DFT results

formula; symmetry; method; remark; formation energy referenced to the Pna21 phases of ZnGeN2 and ZnSnN2 [meV/atom]
Zn4Sn3GeN8; P1; HSE06 hybrid DFT; doubtful: it includes the strain energy of another functional's geometry; 9.757